DFT results

OH⁻ attack on a SiF$_3$-Ge(SiH$_3$)$_3$ cluster representing SiGe with Si–Ge bond rupture in aqueous medium, plus 3 explicit H2O, etchant conc. 1 M, proceeding associatively by ωB97M-V/C-PCM//B3LYP-D4 (remark: this method missed its lab check; in ωB97M-V/SMD it lies below a neighboring minimum, so is no barrier from that side) => Gibbs energy of the fourth transition state relative to the separated reactants (H transfer, 25 °C) -66.6 kJ/mol, Gibbs energy of the fifth transition state relative to the separated reactants (H transfer, 25 °C) -65.4 kJ/mol
the aqueous cleavage of the Si-N bond of Si(NH2)(OH)2-NHSiH3 (a cluster model of silicon nitride) by water (helped by NH3), 3 further explicit waters, etchant at 1 mol/L, associative path by ωB97M-V/C-PCM//B3LYP-D4 (remark: this method missed its lab check) => Gibbs energy of the fourth transition state relative to the separated reactants (H transfer, 25 °C) 48.6 kJ/mol, Gibbs energy of the fourth intermediate relative to the separated reactants (adduct, 25 °C) 29.8 kJ/mol, Gibbs energy of the product complex relative to the separated reactants (25 °C) 1.6 kJ/mol
silicon nitride Si-N scission by HF$_2$⁻ with NH$_4$⁺ (aqueous, cluster model Si(NHSiH$_3$)(NH$_2$)$_2$-NHSiH$_3$), associative reaction path, 1 M etchant as a preformed complex, 3 added explicit waters by PBE0-D3(BJ)/SMD//B3LYP-D4 (remark: this method missed its lab check; in ωB97M-V/SMD it lies below a neighboring minimum, so is no barrier from that side) => Gibbs energy of the fourth transition state relative to the separated reactants (H transfer, 25 °C) -19.5 kJ/mol
neutral hydrolysis of the Si–O bond in the Sn silicate model cluster SiF$_3$-OSn(OH)$_3$ in water, 3 additional explicit water molecules, pure water, associative mechanism by LC-ωPBE-D3(BJ)/SMD//B3LYP-D4 (remark: this method missed its lab check; no saddle was found, so a constrained structure stands in for it; includes the metal's uptake of water; the metal may hold too few waters; forms with a further bridge, which can be much lower, were left out) => Gibbs energy of the fourth transition state relative to the separated reactants (Si-O breaks, 25 °C) -14.1 kJ/mol
Ge silicate Ge-O scission by H$_2$O$_2$(aq) (cluster model GeF$_3$-OSi(OH)$_3$, no O-O scission), plus 3 explicit H2O, etchant conc. 1 M, proceeding associatively by LC-ωPBE-D3(BJ)/SMD//B3LYP-D4 (remark: this method missed its lab check) => Gibbs energy of the fourth transition state relative to the separated reactants (Ge-O breaks, 25 °C) 10.6 kJ/mol, Gibbs energy of the product complex relative to the separated reactants (25 °C) 2.0 kJ/mol